Computed values

## rhombohedral Zr3NbC4 (R-3m), neutral C monovacancy (next to 6 Zr), 32-atom cell, from the pure elements
PET-MAD-S 1.6 (machine-learned potential) results
E_form: 1.3 eV

## monoclinic SnSi7C8 (Pm), neutral Si monovacancy (site 7 of 7), 32-atom cell, from the pure elements
PET-OMat-S (machine-learned potential) results
E_form: 6.9 eV

## orthorhombic Ga2AlPAs2 (Imm2), neutral P monovacancy, 30-atom cell, from the pure elements
MACE-MPA-0 (machine-learned potential) results
E_form: 3.1 eV

## triclinic Pb5CdS5Te (P1), neutral Pb monovacancy (site 3 of 5), 24-atom cell, from the pure elements
DFT-PBE results
E_form: 2.7 eV

## tetragonal Hf2V2GeSi (P4mm), neutral Hf monovacancy (13-fold site), 24-atom cell, from the pure elements
r2SCAN+SOC results
remark: doubtful: it includes the strain energy of another functional's geometry
E_form: 4.7 eV

## ScBiO2S (P-6m2), neutral Sc vacancy, 30-atom cell, from the pure elements
DFT-PBEsol results
E_form: 9.7 eV

## monoclinic YNbO4 (P2_1), neutral Nb monovacancy, 24-atom cell, from the pure elements
DFT-PBEsol results
E_form: 14.8 eV

## orthorhombic LaRhGe3 (Fmm2), neutral Ge monovacancy (4-fold site), under +1.2% of biaxial strain in the (110) plane (on the ordered crystal's own axes), 25-atom cell, from the pure elements
optB88-vdW results
remark: doubtful: it includes the strain energy of another functional's geometry
E_form: 1.3 eV

## rhombohedral VCoNiSi3 (R3m), neutral antisite Co on the Si sublattice (next to 3 Co and 1 Ni), 24-atom cell, from the pure elements
PET-OMat-S (machine-learned potential) results
E_form: 1.8 eV

## monoclinic BaTiO3 (Pm), neutral interstitial O, under -1% of biaxial strain in the (001) plane, 30-atom cell, from the pure elements
WC results
remark: doubtful: it includes the strain energy of another functional's geometry
E_form: 1.7 eV

## monoclinic BiSb3SeTe5 (Cm), neutral Te monovacancy (site 2 of 5), 30-atom cell, from the pure elements
PET-OMAD-S+D3(BJ) (machine-learned potential) results
E_form: 1.5 eV

## Sb2Te3 (R-3m), neutral Sb-on-Te antisite (6-fold site), 35-atom cell, Te-rich
DFT (LDA) results
remark: doubtful: it includes the strain energy of another functional's geometry
E_form: 0.9 eV

## GeSnSSe (R3m), neutral Se vacancy, 28-atom cell, from the pure elements
DFT-PBEsol results
E_form: 2.2 eV

## trigonal Sb2STe2 (P3m1), neutral Sb monovacancy (site 5 of 6), 45-atom cell, from the pure elements
PET-OMat-S+D3(BJ) (machine-learned potential) results
E_form: 1.4 eV

## hexagonal PdNi (P-6m2), neutral Ni monovacancy, 36-atom cell, Ni-rich
DFT-PBEsol results
E_form: 1.1 eV

## GaN, neutral interstitial N, 36-atom cell, Ga-rich
PBE+D3(BJ) results
remark: doubtful: it includes the strain energy of another functional's geometry
E_form: 6.4 eV

## trigonal Pd2As (P31m), neutral As monovacancy (site 2 of 2), 27-atom cell, As-rich
DFT-PBEsol results
E_form: 0.5 eV

## tetragonal PtNiSi2 (P4mm), neutral Ni monovacancy, 32-atom cell, from the pure elements
MACE-MPA-0 (machine-learned potential) results
E_form: 1.5 eV

## MgZnO2 (C2/m), neutral O vacancy (next to 3 Mg and 1 Zn), 32-atom cell, from the pure elements
DFT (LDA) results
E_form: 5.8 eV

## tetragonal CaMgHf2P4 (P4/mmm), neutral Ca monovacancy, 32-atom cell, from the pure elements
DFT-PBE results
E_form: 4.2 eV

## monoclinic In3Al5P8 (Cm), neutral antisite In on the P sublattice (site 6 of 8), 32-atom cell, from the pure elements
DFT-r2SCAN results
remark: doubtful: it includes the strain energy of another functional's geometry
E_form: 3.8 eV

## cubic Hf4Co7Ge6 (Im-3m), neutral antisite Hf on the Co sublattice (6-fold site), 34-atom cell, from the pure elements
LAK results
remark: doubtful: it includes the strain energy of another functional's geometry
E_form: 2.0 eV

## SnSi5C6 (Cm), neutral C vacancy (site 5 of 6), 24-atom cell, from the pure elements
PET-OMAD-S+D3(BJ) (machine-learned potential) results
E_form: 3.7 eV

## Ba2BiSbO4Cl2 (Amm2), neutral Cl vacancy (4-fold site), 30-atom cell, from the pure elements
DFT-PBEsol results
E_form: 4.0 eV

## tetragonal HfZr3O8 (P-4m2), neutral O monovacancy (site 3 of 4), 48-atom cell, from the pure elements
SevenNet-0 (machine-learned potential) results
E_form: 5.5 eV

## orthorhombic ZrSnS4 (Imma), neutral H interstitial defect, 24-atom cell, from the pure elements
BLYP results
remark: doubtful: it includes the strain energy of another functional's geometry
E_form: 0.1 eV

## HgZn2S3 (P63mc), neutral Zn vacancy (site 1 of 2), 36-atom cell, from the pure elements
DFT-PBE results
E_form: 3.7 eV

## trigonal Cd2ZnS2Se (P3m1), neutral Se monovacancy (site 2 of 2), 36-atom cell, from the pure elements
DFT-PBEsol results
E_form: 2.0 eV

## orthorhombic AsSbSe3 (Pnma), neutral antisite Se on the Sb sublattice, 40-atom cell, from the pure elements
r2SCAN+rVV10 results
remark: doubtful: it includes the strain energy of another functional's geometry
E_form: 1.7 eV

## monoclinic YSc2InN4 (P2/m), neutral In monovacancy, 32-atom cell, from the pure elements
DFT-PBEsol results
E_form: 4.8 eV

## BaSrPI (R3m), neutral Sr-on-Ba antisite, 28-atom cell, from the pure elements
DFT-PBEsol results
E_form: 0.0 eV

## Sn2GeS2Se4, neutral S vacancy (next to 2 Ge and 1 Sn) in a sheet, 27-atom cell, from the pure elements
DFT-r2SCAN results
remark: doubtful: it includes the strain energy of another functional's geometry
E_form: 1.0 eV